GeMoSi3W [Amm2, #38]
functional: SevenNet-l3i5 (machine-learned potential)
lowest Γ-point phonon frequency excluding acoustic modes (imaginary reported as negative): 74.10 cm⁻¹

N2SiZn [P3m1, #156]
functional: PBEsol
lowest Γ-point phonon frequency excluding acoustic modes (imaginary reported as negative): 162.1 cm⁻¹

GaInS3 [R3c, #161]
functional: PBEsol
lowest Γ-point phonon frequency excluding acoustic modes (imaginary reported as negative): 65.71 cm⁻¹

ScAlO3 [R-3]
functional: PBE
lowest Γ-point phonon frequency excluding acoustic modes (imaginary reported as negative): 223.6 cm⁻¹
⟨ε∞⟩: 4.153
mean long-wavelength refractive index: 2.038
birefringence (ne − no): -0.057

Fe3CoPtNi [P3m1]
functional: EAM (force field)
lowest Γ-point phonon frequency excluding acoustic modes (imaginary reported as negative): 125.7 cm⁻¹

CoPtCu [P3m1]
functional: SevenNet-l3i5 (machine-learned potential)
lowest Γ-point phonon frequency excluding acoustic modes (imaginary reported as negative): 74.70 cm⁻¹

PtPd5Si3 [Amm2]
functional: MACE-MPA-0 (machine-learned potential)
lowest Γ-point phonon frequency excluding acoustic modes (imaginary reported as negative): 42.83 cm⁻¹

O6Pb2TiZr [Amm2, #38]
functional: PBEsol
lowest Γ-point phonon frequency excluding acoustic modes (imaginary reported as negative): -48.90 cm⁻¹